Simulation summary

A vacancy on the Al sublattice in orthorhombic Sr$_{3}$AlSb$_{3}$ in #64 (growth conditions giving the lowest defect formation energy) was studied in r2SCAN+rVV10 with HSE06 band edges (remark: further charges may be stable), where its defect formation energy at the valence band maximum (q = +3) equals 1.74 eV, its defect formation energy at the valence band maximum (q = +2) equals 1.64 eV, its defect formation energy at the valence band maximum (q = +1) equals 1.57 eV, its defect formation energy at the valence band maximum (q = 0) equals 1.78 eV, its defect formation energy at the valence band maximum (q = -1) equals 1.80 eV and its defect formation energy at the valence band maximum (q = -2) equals 2.22 eV.